Computed values

o-zirconium ruthenium phosphide; DFT (r2SCAN); bulk modulus 221 GPa
tetragonal AgPdTh₄ (I422), (211)-oriented surface; BEEF-vdW, on RPBE's structures; O adsorption energy (BEEF-vdW) -3.23 eV; OOH adsorption energy (BEEF-vdW) 1.67 eV; BEEF-vdW adsorption energy difference E_ads(O) − E_ads(OOH) -4.90 eV
cubic ZnBa (Pm-3m), (211)-oriented surface; DFT (r2SCAN); workfunction 2.26 eV
rhombohedral NbInO₃ (R-3); hybrid DFT (HSE06); theoretical energy gap 1.09 eV
orthorhombic VAgK₂Se₄ (Fddd), (013)-oriented surface; r2SCAN+rVV10; surface energy per unit area 0.29 J/m²
rhombohedral PdGe₆₄ (R-3m); revTPSS; volume per atom 22.9 Å^3/atom
orthorhombic NaGe₃Te₄ (Cmmm), (201)-oriented surface; r2SCAN+rVV10; workfunction 4.79 eV
orthorhombic Mn₃Ba₄O₁₀ (Cmce); r2SCAN+U; theoretical energy gap 2.45 eV
Cs8Hg7TiH8F48 (Cm), (021) surface; DFT (r2SCAN) (remark: perhaps lowered by a distortion); surface energy per unit area 0.25 J/m²
fcc Ca (Fm-3m), (100) surface; r2SCAN+rVV10; workfunction 2.84 eV; vs experiment: Ca (Fm-3m): work function = 3 eV (thermionic emission)
Ni7RhO16 (P-3m1); r2SCAN+U+rVV10; heat of formation -0.67 eV per atom
rhombohedral CuBa₂O₂Cl (R-3m), (0001)-oriented surface; r2SCAN+rVV10; surface energy per unit area 0.59 J/m²
tetragonal HgPd₅P (P4/mmm), (001)-oriented surface; RPA, on RPBE's structures; RPA adsorption energy of OH 0.54 eV
orthorhombic Au₂BaSiSe₄ (I222); hybrid DFT (HSE06); theoretical energy gap 1.36 eV
triclinic W₂CuTbO₈ (P-1), interstitial Co (Coᵢ); r2SCAN, against HSE06's band edges (remark: 4f levels left out); donor energy level below the bottom of the conduction band 0.47 eV; acceptor ionization energy 2.28 eV; deepest defect level measured from the nearest band edge 0.48 eV
Cu2CdSiTe2Se2 (Fmm2); hybrid DFT (HSE06); theoretical lowest direct bandgap 1.18 eV
tetragonal UCa₃N₄ (I4/mmm), (100)-oriented surface; DFT (r2SCAN); IP 3.06 eV
trigonal Mg₂SrF₆ (P-31m); DFT (r2SCAN); bulk modulus 74 GPa
monoclinic Au₂CdSiSe₂S₂ (C2); r2SCAN+rVV10; heat of formation -0.35 eV per atom
rhombohedral Ni₁₅Fe₂Y₂ (R-3m); DFT (r2SCAN); largest atomic magnetic moment 2.99 μ_B; magnetic polarization J 0.66 T; absolute spin polarisation at the Fermi level 68 %; energy change from FM to the most stable non-FM ordering 18 meV per magnetic atom
calcite-type aluminium orthoborate; hybrid DFT (HSE06); theoretical lowest direct bandgap 8.09 eV; crystal density 3.61 g/cm^3; decomposition energy ΔEd (compound minus competing phases) 26 meV/atom
hexagonal GaNiV (P6₃/mmc); DFT (r2SCAN); modulus of rigidity (G) 75 GPa; elastic modulus (E) 194 GPa
orthorhombic Cu₄Sc₃Si₄ (Immm), (011)-oriented surface; DFT (r2SCAN); workfunction 4.13 eV
AgS2 (Pa-3); DFT (r2SCAN); volume per atom 19.8 Å^3/atom